| Formula | Space group | System | Theory | Remark | Result |
|---|---|---|---|---|---|
| gallium-doped tetragonal Hf0.75Zr0.25O2 (space group P42/nmc) with Ga on 12.5% of its cation sites and compensating vacancies on 3.12% of its O sites | - | stress-free, one quasi-random Hf21Zr7Ga4O62 cell | r2SCAN+rVV10 | the tetragonal cell is distorted, and is tetragonal only on average | Born effective charge Z* of Ga (average) 3.31 e; Born effective charge Z* of Hf (average) 5.18 e; Born effective charge Z* of Zr (average) 5.30 e; Born effective charge Z* of O (average) -2.57 e |
| the aqueous cleavage of the Si-O bond of Si(CH3)(OH)2-OSi(OH)3 (a cluster model of a low-k organosilicate) by F⁻ with NH4⁺ | - | 3 further explicit waters, etchant at 1 mol/L, its parts already together, associative path | PBE0-D3(BJ)/SMD//B3LYP-D4 | this method missed its lab check; the change with temperature is unreliable | per-bond log10 TST rate (rate in s⁻¹) for 1 M preassociated etchant at T = 80 °C 2.4 |
| germanium-I | - | vacancy–O complex (Va_{Ge}–O_{i}), net spin 1 μB at charge -1 and 0 μB at charge -2 | HISS | this method missed its lab check | double acceptor level (-/2-) above Ev 0.78 eV; double acceptor level (-/2-) below Ec 0.28 eV |
| C | Fd-3m | Ni on C's site, charge 0, spin 1, about C3v symmetry, nucleus: C with 4 C at 1.52 to 1.55 Å, 2.47 Å from the atom with the most spin, mean of 3 alike | DD-PBE0 on HSE06 geometries | - | isotropic ¹³C hyperfine coupling constant -5.95 MHz; anisotropic ¹³C HFC A_aniso (A∥ = A_iso + 2A_aniso) 0.62 MHz; net unpaired spin inside the atomic Voronoi polyhedron -0.003 electrons |
| formation of the NH3⁺/Cr(CO)5⁻ ion pair in electron collisions with free Cr(CO)5(NH3) molecules | - | - | PBE0-D3(BJ)//ωB97X-D3(BJ) | not checked against measurements | thermodynamic threshold energy at 0 K 9.03 eV |
| reaction Ru(cymene)(tmm)* + O* → Ru(cyclo[C(CH(CH3)2)CHCHC(CH2)CHCH])(tmm)* + OH* on Ru(0001) precovered with 5.0 O per nm² | - | 1.59 nm² cell, cymene: p-cymene, tmm: trimethylenemethane | rev-vdW-DF2 | - | stretched C-H bond length in the TS geometry (bond breaking) 1.39 angstrom; dTS(H-O), forming bond 1.34 angstrom; imaginary frequency of the transition state (magnitude, rigid slab) 1555 cm-1; net QTAIM charge on the adsorbate in the transition state -0.57 e; change in forward activation energy on including zero-point energy -0.19 eV |
| an O dangling bond (backed by one Si) with added H near the interface of amorphous SiO2 on monolayer MoS2 | - | 0.5 Å into the amorphous SiO2 from interface 1 | r2SCAN+rVV10 | one site in one model; shallow levels aren't counted; a lower structure may be missing | stable net charge for a Fermi energy anywhere between the band edges of the MoS2 monolayer 0.00 e |
| pristine W(110) after an uptake of 21.2 F atoms nm⁻² | - | recoil ejection of F from the surface, kick along the outward normal to the F atom, which has 1 F-W bond to the surface and is outermost, 0.85 nm² cell at 0 K | r²SCAN | - | fluorine–tungsten bond length to the surface before the kick 1.84 angstrom; atoms-in-molecules (AIM) charge on the kicked F before the impulse -0.58 e; average Bader charge on the bonded W neighbours prior to recoil 3.02 e |
| SiHCl2 adsorbed on Si-terminated tetragonal MoSi2(112) precovered with 3.6 (Cp) per nm² | - | 1.65 nm² cell | rev-vdW-DF2 | the layer rearranges into a higher form than its reference, and a lower one may exist; the search may have missed a lower arrangement of the layer | nearest-neighbor distance from adsorbate Si to surface Si 2.39 angstrom; d(Cl–Si) in the adsorbate 2.10 angstrom; d(Si–H) in the adsorbate 1.49 angstrom |
| OH-terminated α-cristobalite SiO2(101), 4.9 single SiOH/nm² | - | reaction O-H* + Ni(iPr-amd)2 → O-Ni(iPr-amd)* + HiPr-amd (first ligand exchange; iPr-amd = N,N'-diisopropylacetamidinato), 1.63 nm² cell | RPBE//r2SCAN+rVV10 | not checked against measurements; the path was followed in a higher electronic state | reaction energy from separated reactants to adsorbed products, before desorption 0.73 eV; E_des (product) -0.71 eV |
| an O vacancy near the interface of Al2O3 on 4H-SiC(0001) | - | 0.8 Å into the amorphous Al2O3 from interface 1, the Si face, (0001), of 4H-SiC against Al2O3, total charge +2, reaction: H in the O vacancy + H on a nearby anion → the vacancy + H2 | HISS | one path at one site in one model; not checked against measurements | activation barrier in the forward direction 0.92 eV; backward barrier 0.47 eV; reaction energy ΔEr (EFS − EIS) 0.45 eV |
| defect complex of N_O and H near the interface of amorphous HfO2 on amorphous InGaZn4O7 | - | 0.5 Å into the amorphous InGaZn4O7 from interface 1 | r²SCAN | one site in one model; the glass itself may hold the carrier; the passivant doesn't stay bonded at the defect; includes a wider rearrangement of the stack; its depth differs with its charge; the same calculation in HSE06 missed its lab check | thermodynamic transition level ε(+3/+2) relative to the valence band maximum of amorphous InGaZn4O7 0.73 eV; thermodynamic transition level ε(+3/0) relative to the valence band maximum of amorphous InGaZn4O7 0.71 eV |
| non-crystalline In–Ga–Zn oxide with [In]:[Ga]:[Zn] = 1:4:1 | - | Zn atom (bonded to 4 O; 2.46 Å from the defect) at an O vacancy (charge +2; the missing O was bonded to 2 Ga and 1 Zn; nearest metals Ga at 2.2 Å, Zn at 2.5 Å, Ga at 2.9 Å, Ga at 3.0 Å and Ga at 3.2 Å) | r²SCAN | such values missed their lab check; a learned potential made the glass; includes a lasting rearrangement of the glass | ⁶⁷Zn quadrupolar coupling constant C_Q 25.3 MHz; EFG asymmetry parameter η 0.69 |
| a free-standing (011) film of 8 cation layers cut from polar orthorhombic (Pca21) HfO2 | - | polar axis c, 1×2 cell, with 1 × (OH⁻ added on the positive face and H⁺ added on the negative face) per 74 Å² cell | LDA on r2SCAN+rVV10 geometries | not checked against measurements; includes the effect of the field from its faces' net charge; the bare film is only metastable | formation energy per pair of surface charges from the clean film and H2O (negative when energetically favoured) -3.328 eV |
| silicon-I | - | complex of an Au substitutional and an interstitial vanadium atom, net spin 1 μB at charge +1 and 2 μB at charge 0 | HISS | may be a broken-symmetry spin state | ΔQ (+1/0) 1.84 amu^½ Å; largest shift in atomic position between the relaxed +1 and 0 charge states 0.10 angstrom |
| gas-phase reaction TiBr4 + CH3SH → Ti(CH3S)Br3 + HBr | - | - | transition-state theory with Eckart tunneling on PW6B95-D3(BJ)//ωB97X-D3(BJ) | the same calculation in ωB97M-V missed its lab check on rates | log10 of the bimolecular rate constant in cm³/(molecule·s) at 100 °C (high-pressure limit) -23.8; log10 of the bimolecular rate constant in cm³/(molecule·s) at 200 °C (high-pressure limit) -21.7; log10 of the bimolecular rate constant in cm³/(molecule·s) at 300 °C (high-pressure limit) -20.2; log10 of the bimolecular rate constant in cm³/(molecule·s) at 400 °C (high-pressure limit) -19.2 |
| reaction NiCp(NO)* → Ni(cyclo[CCHCHCHCH])(NO)* + H* on Si-terminated NiSi2(111) precovered with 5.2 I per nm² | - | 1.15 nm² cell | harmonic transition-state theory on optB88-vdW//rev-vdW-DF2 | the same calculation in rev-vdW-DF2 missed its lab check on clean surfaces' barriers; an adsorbed state may be short-lived; may be too fast, as any rise to the separated fragments isn't counted | log10 k_fwd (s⁻¹) at 200 °C 1.4; log10 k_fwd (s⁻¹) at 300 °C 3.6; log10 k_fwd (s⁻¹) at 400 °C 5.2 |
| P21/c Hf0.5Zr0.5O2 with 12.5% of the cations replaced by Sc and 6.25% by W | - | stress-free, one quasi-random Hf13Zr13Sc4W2O64 cell | r2SCAN+rVV10 | - | Born effective charge Z* of Sc (average) 4.00 e; Born effective charge Z* of Hf (average) 5.25 e; Born effective charge Z* of Zr (average) 5.27 e; Born effective charge Z* of W (average) 6.69 e; Born effective charge Z* of O (average) -2.59 e |
| amorphous In-Zn mixed oxide with a molar In-to-Zn ratio of 1:5 | - | Zn atom (bonded to 4 O; 3.90 Å from the defect) at interstitial H (charge -1; as a hydroxyl; nearest metals Zn at 2.3 Å, Zn at 2.5 Å, Zn at 2.5 Å, Zn at 2.5 Å and In at 2.8 Å) | HSE06 on r2SCAN geometries | such values missed their lab check; a learned potential made the glass; it may ionize in a larger cell; metals trap two of the electrons, and in HSE06 such forms are almost never as stable as charge +1; includes a lasting rearrangement of the glass | ⁶⁷Zn quadrupolar coupling constant C_Q 15.6 MHz |
| transition state of the gas-phase protolysis Ru(MeCp)2 + N2H4 → Ru(NH2NH)(MeCp) + MeCpH | - | singlet path; MeCpH: 1-methylcyclopentadiene | ωB97X-D3(BJ) | - | breaking ruthenium–carbon bond distance 2.35 angstrom; MBO(Ru–C) for the breaking bond 0.92; breaking hydrogen–nitrogen bond distance 1.30 angstrom; MBO(H–N) for the breaking bond 0.38; Ru···N separation in the nascent bond 2.06 angstrom; Mayer bond order of the forming Ru-N bond 0.94 |
| amorphous In-Ga mixed oxide with a molar In-to-Ga ratio of 1:2 | - | Ga atom (neighbours O at 1.85, 1.93, 1.97 and 1.98 Å; nearest metal Ga at 2.68 Å; 2.09 Å from the defect) at an O vacancy holding one H (charge 0; as H on metal; the missing O was bonded to 4 Ga; nearest metals Ga at 1.7 Å, Ga at 2.0 Å, Ga at 2.1 Å, Ga at 2.1 Å and Ga at 3.3 Å) | LAK on r2SCAN geometries | not checked against measurements; a learned potential made the glass; the isotropic part lacks core polarization; this form is never the stable one in HSE06 | isotropic hyperfine coupling a_iso of gallium-69 760 MHz; principal ⁶⁹Ga hyperfine coupling constant of smallest magnitude 712 MHz; ⁶⁹Ga hyperfine principal value (intermediate in magnitude) 714 MHz; ⁶⁹Ga hyperfine principal value (largest in magnitude) 852 MHz |
| GeAsSe | #52 | interstitial O atom (O_{i}) | r2SCAN+rVV10 with HSE06 band edges | a lower state may be missing; the guest may have taken a host atom's site | highest stable charge state 2 e |
| amorphous Ga2O3 | - | Ga atom (neighbours O at 1.80, 1.85, 1.88 and 1.93 Å; nearest metal Ga at 2.98 Å; 7.28 Å from the defect) at an O vacancy (charge +1; the missing O was bonded to 3 Ga; nearest metals Ga at 1.9 Å, Ga at 2.2 Å, Ga at 3.1 Å, Ga at 3.1 Å and Ga at 3.2 Å) | LAK on r2SCAN geometries | a learned potential made the glass; this form is never the stable one in HSE06 | s-orbital spin population in the atom's PAW sphere 0.012 electrons; p-projected spin density integrated over the atomic PAW sphere 0.013 electrons; nd↑ − nd↓ in the atom's PAW sphere 0.003 electrons |
| P21/c HfO2 with 3.12% of the cations replaced by La and 3.12% by V | - | stress-free, one quasi-random Hf30LaVO64 cell | HSE06 on r2SCAN+rVV10 geometries | not checked against measurements | energy difference from the polar Pca2_1 phase, E − E(Pca2_1) -48.1 meV per formula unit |
| (001)-oriented polar orthorhombic ZrO2 (space group Pca2_1) between short-circuited titanium-terminated TiN(111) electrodes | - | 10 cation planes thick, rock-salt TiN strained to fit the film, abrupt single-domain model, polarization counted from cubic fluorite | PBEsol on r2SCAN+rVV10 geometries | the same calculation in r2SCAN+rVV10 missed its lab check; a band edge is near the Fermi level in r2SCAN+rVV10, so carriers may spill into the film; electrons in the film probably pin an interface's barrier; includes any change in the interface's bonding | ΔΦB for electrons (P away from electrode − P toward electrode) 0.55 eV |
| SiO2/4H-SiC structure (polar faces) after nitridation | - | added F atom (bonded to 1 C at 1.43 Å; 0.5 Å into the amorphous SiO2 from the interface at the C face (000-1) of 4H-SiC) at a C dangling bond (backed by three Si) with added F (charge 0; 0.2 Å into the 4H-SiC from the interface at the C face (000-1) of 4H-SiC) in a stack | r2SCAN ΔSCF on HSE06 geometries | atoms' shifts narrowly missed their lab check; one small model of the interface | F 1s BE (vs. 4H-SiC VBM, calibrated to one measured line) 684.78 eV |
| amorphous HfSiO4 | - | reaction Si-O + NH3 → Si-NH2 + H-O of one molecule with one Si-O bond, at one 1.59 Å bond picked for a low product, with the attacked Si bonded to 4 O, and the leaving O to 1 Si and 1 Hf at an angle of 103° to the bond | PBE0-D3(BJ) on r2SCAN+rVV10 geometries | not checked against measurements; a learned potential made the glass; the search is unsure in glasses with a metal | pre-reactive complex energy relative to the separated reactants (free molecule and empty glass) -0.37 eV |
| Pd2Al3 | #164 | D513 structure, in shear on (0001) along [-12-10], other stresses relaxed | PBEsol | not checked against measurements; the indices depend on the axes' setting, which may be turned 180° about c from the usual one | critical engineering shear strain at the stress peak 17.5 % |
| perovskite SrZrO3 with 2 Gd for Sr and 1 Sr vacancy in 8 formula units | - | lowest arrangement found, stress-free, space group Pm, pseudocubic axes a ≤ b ≤ c | PBEsol | not checked against measurements | a-axis lattice constant 4.033 angstrom; cell parameter along the b axis 4.059 angstrom; c 4.070 angstrom; volume per formula unit 66.63 Å³; average bond angle at anions shared by neighboring octahedra 151.6 degrees; maximum angular distortion of the unit cell from 90° 1.1 degrees |
| (111)-oriented bixbyite In2O3 with a clean surface | - | ligand transfer O* + NbF5 → O-NbF4* + F*, which hands F to a top In atom (originally bonded to 5 O), 1.78 nm² cell | RPBE//r2SCAN+rVV10 | not checked against measurements; a higher saddle may lie on the way; includes a rearrangement of the surface | barrier height for the reverse reaction 0.79 eV |
| amorphous Ga-Zn mixed oxide with a molar Ga-to-Zn ratio of 1:2 | - | Zn atom (bonded to 4 O at 1.89 to 2.05 Å), defect-free, quenched sample 5 | r²SCAN | such values missed their lab check; a learned potential made the glass | ⁶⁷Zn quadrupolar coupling constant C_Q -22.0 MHz; EFG asymmetry parameter η 0.81 |
| MgAl2O4 spinel | Fd-3m | Pt on Mg's site | r²SCAN | - | shortest Pt–O separation, defect charge -1 1.98 angstrom; displacement of Pt from the lattice site in charge state -1 0.54 angstrom; shortest Pt–O separation, defect charge -2 1.94 angstrom; displacement of Pt from the lattice site in charge state -2 0.82 angstrom |